3C-SiC, point defect Ba(Si), q = +2, 2S = 4, no scattering by free electrons or holes | PBEsol (partly with r2SCAN force constants) + T-matrix and Boltzmann transport (remark: the same calculation in r2SCAN missed its lab check on dopants that give free carriers; the defect's scattering is probably a little low; leaves out scattering by the defect's spin or reorientation; may not be converged in the phonon mesh) | defect concentration giving ΔκL/κL,0 = −10% at 300 K: 2.4e+18 per cm³ | defect concentration giving ΔκL/κL,0 = −50% at 300 K: 3.7e+19 per cm³